Calculated properties

formula & symmetry & functional & formation energy from the elements [eV/atom] \\
\hline
Hf4Nb4ZnIn & Cmmm & rev-vdW-DF2 & -0.11 \\